| Compound | Symmetry | Case | Functional | Calculated Eg [eV] |
|---|---|---|---|---|
| PtAuAl2 | Fm-3m | - | AM05 | 0.00 |
| CsCaP | P4/nmm | (001) biaxial strain, ε = -1% | SCAN0 | 3.24 |
| NaInTe2 | C2 | - | TASK | 1.83 |
| Al4NP2Sb | P3m1 | in the Ga4NP2Sb lattice | DFT (PBEsol) | 0.00 |
| Rb2PdO2 | Cmc21 | - | DFT (PBEsol) | 1.19 |
| TiPt2S5Se | P3m1 | - | r2SCAN+D3(BJ) | 0.18 |
| RhAu3 | Pm-3m | - | LDA (VWN) | 0.00 |
| RbHS | P21/m | - | HSE06 hybrid DFT | 4.24 |
| Zn4Cu4As3P | I4mm | - | HISS | 0.00 |
| ZrZnGe2 | P4/nmm | - | HSE06 hybrid DFT | 0.00 |
| TiCo2Sn | I4/mmm | - | DFT-LDA | 0.00 |
| BiSb3S6 | Cm | pressurized to 0.5 GPa | optB86b-vdW | 0.52 |
| Sc2InAlN4 | R-3m | +2% uniaxial strain along [0001] | HSE06 hybrid DFT | 2.58 |
| Ta2Cu2Si2AsP | P4mm | on the lattice of Zr2Cu2Si2AsP | HSE06 hybrid DFT | 0.00 |
| W2Nb2SSe7 | P3m1 | - | PBEsol+DMFT | 0.00 |
| ordered Cd0.75Zn0.25S | Amm2 | - | HSE06 hybrid DFT | 2.29 |